Simulation summary

Calculations on the etch step (*O)SiF3 + HCl(g) → *OH + SiClF3(g) (HCl breaking the last Si-O back bond; once the site has reacted with 2 HF) on amorphous SiO2 with an areal fluorine density of 4.1 atoms/nm² (initial coordination shell of the reacting Si: 3 F at 1.56, 1.57 and 1.57 Å plus 1 O at 1.60 Å, scissile bond 1.60 Å, supercell area 1.45 nm²) with RPBE//r²SCAN+rVV10 (remark: r2SCAN+rVV10 missed its lab check on barriers; one patch of a glass that a learned potential made; one site of one small amorphous model; the surface is metastable, as it has a lower form) yield a reaction barrier measured from the adsorbed initial state of 1.76 eV, a transition state energy E_TS referenced to the free reactants of 1.95 eV, an energy barrier for the back reaction from the adsorbed product complex of 1.70 eV and an overall energy barrier (largest increase from any state to a subsequent one, including desorption) of 1.95 eV.